Computed values

With DFT-PBEsol, we obtain for Zn_{Tl} (site 1 of 2) in KNaTl2O2 (space group Cm) (1 in 12) (remark: doubtful) a net spin magnetic moment per cell of 0.258 μB and a largest local spin magnetic moment μ_spin of 0.007 μB.
With DFT-PBEsol, we obtain for AgCd2AlS4 (space group I-42m) a bulk modulus of 67 GPa.
With PET-MAD-S 1.6 (machine-learned potential), we obtain for the (110) surface plane of Nb5Pd4Au (space group P4/mmm) (7.9 Å film) a γ_surf of 2.4 J/m^2.
With DFT (LDA), we obtain for a film, in (110) orientation, of PbSbO2I (about 11 Å thick (on the ordered crystal's own axes)) an E_vac − E_CBM of 3.8 eV.
With DFT-PBEsol, we obtain for Se_{P} in Cs3BP2 (space group C2/c) (1 in 8) a substitutional energy of 0.1 eV.
Calculations on neutral S_{Mo} (next to 6 S) in Mo3Re2S7Te3 (space group Cm) (30-atom cell) with r²SCAN+rVV10 yield an average nearest-neighbor outward relaxation at the defect site of 0.073 Å and a maximum host-atom displacement Δr_max of 0.126 Å.
With LAK, we obtain for TiVO3 (space group R3c) a largest local spin magnetic moment μ_spin of 2.170 μB.
With M11, we obtain for neutral Cd_{i} in Cd3Zn2S5 (space group Imm2) (30-atom cell) (remark: doubtful) a computed widest gap in the density of states around E_F of 5.634 eV.
Calculations on Pt_{Fe} in L21 MnFe2Si (1 in 16) with DFT-PBEsol yield a substitutional energy of 0.4 eV.
Calculations on the (11-20) surface plane of MgCd3SeTe3 (space group P3m1) (9.0 Å film) with DFT-r2SCAN yield a γ_surf of 0.3 J/m^2.
Calculations on Be substituting for Sn in Cu3Sn (space group P63/mmc) (1 in 6) with DFT-HSE06 (remark: doubtful: it includes the strain energy of another functional's geometry) yield a substitutional energy of 0.9 eV.
Calculations on the (001) surface of ZrPtPd2 (space group Cmcm) (4.6 Å film) with DFT-HSE06 yield an average DOS within approximately ±0.2 eV of the Fermi level of 0.315 states/eV per atom.